adsorbed Ru(acac)2(CO)₂ → adsorbed Ru(CH₃C(O)CHC(CH₂)O)(acac)(CO)₂ + adsorbed H on Ru(10-15) pre-covered by CH₃ at 4.1 nm⁻², 1.69 nm² cell, acac: acetylacetonate | RPBE//rev-vdW-DF2 (remark: the reactant is unbound in this method, so this means little) | forward activation barrier from the adsorbed reactant: 1.48 eV